First-principles data

According to DFT-PBEsol, CdZnAl4O8 (space group #216) has a Poisson's ratio (Hill average) of 0.316, a longitudinal speed of sound in a polycrystal of 7.874 km/s, a transverse speed of sound in a polycrystal of 4.083 km/s and an elastic Debye temperature of 630.6 K.